First-principles data

compound & space group & theory & formation energy [eV/atom] \\
\hline
orthorhombic SnPd$_2$P & No. 62 & r2SCAN & -0.44 \\